{"compound": "tetragonal ZrO2:Ce (P42/nmc, Ce at 6.25% of cations)", "system": "stress-free, one quasi-random Zr30Ce2O64 cell", "method": "r²SCAN+rVV10", "shortest lattice parameter of the pseudocubic cell [angstrom]": 5.103, "middle pseudocubic lattice parameter [angstrom]": 5.106, "longest pseudocubic lattice constant [angstrom]": 5.216}
{"compound": "oxygen-deficient antipolar Pbca Hf0.5Zr0.5O2 with cation fractions of 6.25% Gd and 6.25% Sc compensated by vacancies at 3.12% of the oxygen positions", "system": "stress-free, one quasi-random Hf14Zr14Gd2Sc2O62 cell", "method": "GGA-PBEsol", "remark": "not checked against measurements", "shortest lattice parameter of the pseudocubic cell [angstrom]": 5.051, "middle pseudocubic lattice parameter [angstrom]": 5.092, "longest pseudocubic lattice constant [angstrom]": 5.221}
{"compound": "Hf0.5Zr0.5O2 in the tetragonal P42/nmc structure with Al replacing 6.25% of the cations, charge-balanced by vacancies on 1.56% of the O sites", "system": "clamped to the polar phase's (001) plane at 0% biaxial strain, in its own lowest orientation, one quasi-random Hf15Zr15Al2O63 cell", "method": "r²SCAN+rVV10", "remark": "not checked against measurements; the tetragonal cell is distorted, and is tetragonal only on average; the atoms moved further after the cell was relaxed, which leaves some stress", "shortest lattice parameter of the pseudocubic cell [angstrom]": 5.019, "middle pseudocubic lattice parameter [angstrom]": 5.056, "longest pseudocubic lattice constant [angstrom]": 5.240}
{"compound": "antipolar orthorhombic Pbca Hf0.5Zr0.5O2 with a cerium cation fraction of 6.25%", "system": "clamped to the polar phase's (001) plane at 0% biaxial strain, in its own lowest orientation, one quasi-random Hf15Zr15Ce2O64 cell", "method": "r²SCAN+rVV10", "remark": "not checked against measurements", "shortest lattice parameter of the pseudocubic cell [angstrom]": 5.046, "middle pseudocubic lattice parameter [angstrom]": 5.067, "longest pseudocubic lattice constant [angstrom]": 5.270}